RbKCoH5 in Imma / r²SCAN / magnetic moment 0.00 μB/atom
Li-Al compound LiAl<sub>3</sub> in #194 / PBEsol with the coupling to phonons / Sommerfeld coefficient γ 5.00 mJ/(mol K²)
Mg5TaO3N3 in Cm / r2SCAN+rVV10 / formation energy -2.16 eV/atom
PtSi<sub>4</sub>As<sub>2</sub> in #8 / HSE / computed least direct gap 1.16 eV
scandium zirconium nitride ScZrN<sub>2</sub> in #141 / r²SCAN / magnetic moment 0.00 μB/atom
Li<sub>2</sub>GeS<sub>3</sub> in #12 / r²SCAN / volume 16.6 Å³/atom
NbFeB in P-62m / time-dependent LDA / main peak of electron energy loss by TDDFT 23.9 eV
rubidium lanthanum niobium oxide RbLaNb<sub>2</sub>O<sub>7</sub> in #46 / GGA-PBEsol / magnetic moment 0.00 μB/atom
LiCoNbSe4 in R3m / GGA-PBEsol / magnetic moment 0.00 μB/atom
lanthanum gold antimonide LaAuSb in #194 / r2SCAN+rVV10 / density 9.55 g/cm³ / energy above competing phases 92 meV/atom / cohesive energy 4.63 eV/atom / states at Fermi level 0.90 per eV per atom
RbKLuF5 in C2/m / r2SCAN+rVV10 / computed band gap 6.40 eV
scandium platinum silicide ScPtSi in #62 / r²SCAN / formation energy -1.27 eV/atom
Ca3Pd2 in R-3 / r²SCAN / magnetic moment 0.00 μB/atom
BaSbAsO<sub>6</sub> in #149 / r²SCAN / electronic permittivity 3.29 / lowest optical vibration at Γ 94 cm⁻¹ / highest vibration at Γ, with the longitudinal shift 718 cm⁻¹
MgZr<sub>2</sub>N<sub>2</sub>I<sub>4</sub> in #12 / derived from perturbation theory for the dielectric response (r2SCAN) / largest principal refractive index 2.53 / largest principal Born charge of Zr 6.51 e
LuGeF<sub>7</sub> in #14 / r2SCAN, of the electrons alone, at long wavelengths / refractive index 1.495 / birefringence 0.007